Ba2SnTiO6 (barium tin titanium oxide) [No. 225] by DFT (LDA) → volume 12.9 Å³ per atom
YbAgSe2 (ytterbium silver selenide) [No. 19], Hg replacing Ag (Hg_Ag), substituted fraction x = 1/8 by DFT-PBEsol (remark: doubtful: two programs disagree under PBEsol) → substitution energy -0.30 eV
ordered Mg0.75Zn0.25O [No. 15], Li replacing Mg (Li_Mg) (site 2 of 2), substituted fraction x = 1/12 by r2SCAN+D3(BJ)-ATM (remark: doubtful: the moment doesn't fit the electron count, so bands are partly filled on this k-mesh) → net spin moment of the cell 0.841 μB, largest spin moment on one atom 0.150 μB
MoCo5 [P-62m], (10-10) surface, 7.5 Å film by r2SCAN+SOC → surface energy 2.59 J/m²
intermetallic Ti3NbRu3Co [No. 38], Mn replacing Co (Mn_Co), substituted fraction x = 1/4 by N12 → density of states within about 0.4 eV of the Fermi level 0.650 states/eV per atom, spin polarisation near the Fermi level 11.50 %, net spin moment of the cell 3.816 μB, largest spin moment on one atom 1.121 μB
NaBaIrH6 (sodium barium iridium hydride) [No. 216], neutral Na-on-Ir antisite defect (Na_Ir), 72 atoms per supercell by HSE06+SOC (remark: doubtful: the run may have ended in a false, metastable or unconverged electronic or spin state) → calculated widest gap near the Fermi level 2.151 eV, calculated gap between filled and empty levels 1.352 eV, largest spin moment on one atom 0.157 μB
SrAl, (10-10) film, about 12 Å thick, with In for the outermost Al by DFT-r2SCAN → work function 2.91 eV
intermetallic Ir3Cu [No. 123] by DFT-PBEsol → density of states within about 0.4 eV of the Fermi level 0.795 states/eV per atom